compound  symmetry  case  theory  result
Cu1 Li1 Na2 Se2  #187  +1% (0001) biaxial strain  SevenNet-l3i5 (machine-learned potential)  cell volume per atom 20 Å3/atom
ZnSiCS  P3m1  -  HSE06@PBE  calculated direct gap Eg,dir 3.301 eV
W2Mo2SeTe7  Pm  -0.5% uniaxial strain along [010]  rev-vdW-DF2  calculated bandgap 0.7 eV
Cr1 Hf1 N3 Zr1  #156  [1-100] axis strained uniaxially by +1.5%  HSE06  net magnetic moment μ 0.0 μ_B/atom
Co1 Cu1 Ni1  #156  -  PBEsol  cell volume per atom 11 Å3/atom
C1 Hf1 N1 Zr1  #156  -  PBEsol  DOS within ~0.2 eV of EF 0.322 states/eV per atom; average Fermi velocity 5.052 10⁵ m/s
Al1 In1 O3  #194  [0001] axis strained uniaxially by -1%  r2SCAN  calculated direct gap Eg,dir 3.335 eV
YGaS2H2  Pmm2  -  PBEsol  enthalpy of formation -0.7 eV atom⁻¹